Compound, Symmetry, System, Functional, Computed band gap [eV]
CaCd3, Pm-3m, -, HSEsol, 0.00
MgNiPd2, P4/mmm, -, rVV10, 0.00
rhombohedral Na2ScInCl6, R3, -, WC, 2.73
tetragonal Cd3Pt4Cu, I4/mmm, -, r2SCAN+SOC, 0.00
rhombohedral Ba2STe, R-3m, -, WC, 1.53
trigonal Al2BPAs2, P3m1, +0.5% biaxial strain in the (0001) plane, HSE12s, 1.06
orthorhombic Ga3AlN2As2, Fmm2, -, HSE06 hybrid DFT, 0.00
tetragonal Ge5Si3, P-4m2, -, rSCAN, 0.62
orthorhombic HfTi2GeO8, Imm2, on the lattice of HfSn2GeO8, HSE06 hybrid DFT, 2.91
tetragonal AgNi2VS4, P-42m, "+2.4% uniaxial strain along [110], other dimensions held", DFT (PBEsol), 0.00
TaMo5, Cmmm, "+2% biaxial strain in the (001) plane, other dimensions held", DFT (PBEsol), 0.00
ScSi2, Cmcm, -, HSE06 hybrid DFT, 0.00